DFT results

| Compound | System | Method | Remark | Thermochemical threshold energy at 0 K [eV] |
|---|---|---|---|---|
| the gas-phase dissociative electron attachment e⁻ + AlF → Al + F⁻ | - | CCSD(T)//ωB97X-D3(BJ) | not checked against measurements | 3.61 |
| gas-phase DI channel e⁻ + SiHClBrI → 2e⁻ + SiHClBr⁺ + I | - | r2SCAN-D4//ωB97X-D3(BJ) | not checked against measurements | 10.83 |
| the gas-phase ion-pair formation e⁻ + GeH3(NHtBu) → GeH2(NHtBu)⁺ + H⁻ + e⁻ | - | ωB97M-V//ωB97X-D3(BJ) | not checked against measurements | 8.98 |
| dissociative ionization of gaseous AsCl$_2$(SH) by electron impact to give AsCl$_2$ + SH⁺ + 2 e⁻ | - | ωB97M-V//ωB97X-D3(BJ) | not checked against measurements | 12.85 |
| gas-phase dissociative ionization e⁻ + OEt → MeCHO + H⁺ + 2 e⁻ | parent molecule: ethoxyl radical | B2GP-PLYP-D3(BJ)//ωB97X-D3(BJ) | not checked against measurements; a structure keeps a stray imaginary mode | 14.19 |
| the gas-phase dissociative electron attachment e⁻ + SiMe(NCO) → Si(NCO)⁻ + CH3 | - | r2SCAN-D4//ωB97X-D3(BJ) | not checked against measurements | 1.47 |
| gas-phase ion-pair formation e⁻ + GeH(OMe)2 → Ge(OMe)2⁺ (rearranged) + H⁻ + e⁻ | - | PBE0-D3(BJ)//ωB97X-D3(BJ) | not checked against measurements | 9.33 |
| the gas-phase dissociative electron attachment e⁻ + MoO2Cl(OEt) → MoO2Cl + OEt⁻ | - | B2GP-PLYP-D3(BJ)//ωB97X-D3(BJ) | not checked against measurements | 2.79 |
| the gas-phase dissociative ionization e⁻ + SiMe3(OMe) → SiMe3 + OCH3⁺ (rearranged) + 2 e⁻ | - | B2GP-PLYP-D3(BJ)//ωB97X-D3(BJ) | not checked against measurements | 12.20 |
| gas-phase dissociative ionization e⁻ + MoCl4(OtBu) → MoCl3(OtBu) + Cl⁺ + 2 e⁻ | - | ωB97M-V//ωB97X-D3(BJ) | not checked against measurements | 15.29 |
| PCl⁻ formation by electron attachment to gas-phase PHCl with loss of a neutral hydrogen atom | - | PBE0-D3(BJ)//ωB97X-D3(BJ) | not checked against measurements | 1.88 |
| gas-phase ion-pair formation e⁻ + Cu(NH2)(acac) → Cu(acac)⁺ + NH2⁻ + e⁻ | acac: acetylacetonato | r2SCAN-D4//ωB97X-D3(BJ) | not checked against measurements | 9.46 |
| ZrCl$_3$(OH$_2$)⁻ formation by electron attachment to gas-phase ZrCl$_4$(OH$_2$) with loss of a neutral chlorine atom | - | B2GP-PLYP-D3(BJ)//ωB97X-D3(BJ) | not checked against measurements; a ground state's spin is unsure | 3.76 |
| gas-phase ion-pair formation e⁻ + Si(NMe2)3(OH) → Si(NMe2)3⁺ + OH⁻ + e⁻ | - | ωB97M-V//ωB97X-D3(BJ) | not checked against measurements | 8.87 |
| the gas-phase dissociative ionization e⁻ + nPrNH2 → nPr + NH2⁺ + 2 e⁻ | parent molecule: propylamine | r2SCAN-D4//ωB97X-D3(BJ) | - | 14.33 |
| gas-phase fragmentation of SiH(NSi$_2$H$_6$) into separated NSi$_2$H$_6$⁺ (isomerized) and SiH⁻ ions by inelastic electron scattering | - | B2GP-PLYP-D3(BJ)//ωB97X-D3(BJ) | not checked against measurements | 9.24 |